First-principles data

Calculations on NaNbS3 [R-3] with PBEsol yield a hole effective mass mh* harmonically averaged over directions of 0.863 m_e, a polycrystalline shear modulus in the Voigt-Reuss-Hill approximation of 14.56 GPa, a Hill Young's modulus EH of 38.21 GPa, a single-crystal elastic constant C11 of 83.21 GPa and a single-crystal elastic constant C12 of 45.58 GPa.
With PBEsol, we obtain for In2PbBr2I2 [C2/m] a hole effective mass mh* harmonically averaged over directions of 0.492 m_e, a polycrystalline shear modulus in the Voigt-Reuss-Hill approximation of 6.91 GPa, a Hill Young's modulus EH of 18.30 GPa, an isotropic Poisson ratio (VRH) of 0.324 and a polycrystalline longitudinal sound velocity of 2.197 km/s.
Calculations on Ba5SrB2P2O6 [P-6m2] with r2SCAN (remark: doubtful) yield a hole effective mass mh* harmonically averaged over directions of 0.907 m_e.
Calculations on BaSr2CaSe3S [Pm] with r2SCAN yield a hole effective mass mh* harmonically averaged over directions of 0.495 m_e, a largest normal-mode wavenumber at the simulation cell's Brillouin-zone center of 222.5 cm^-1 and an energy relative to the composition-weighted average of BaSr2CaSe4 and BaSr2CaS4 in their P2/m forms of 11.03 meV atom⁻¹.